| crystal | symmetry | system | method | remark | result |
|---|---|---|---|---|---|
| monoclinic HfO2 | P21/c | Pd on Hf's site, net spin 0 μB at charge 0 and 1 μB at charge -1 | DD-r2SCAN | such values missed their lab check | luminescence band width at 0 K for capture of an electron by the defect with charge 0 0.61 eV |
| alpha-quartz SiO2 | P3221 | Pd on Si's site, net spin 2 μB at charge 0 and 1 μB at charge -1, in a metastable form at charge -1 | hybrid DFT (HSE06) | the spin is unsure; a lower state was found; such values missed their lab check | luminescence band width at 0 K for capture of an electron by the defect with charge 0 0.57 eV; PL FWHM (0 K, hole capture, initial charge -1) 0.56 eV |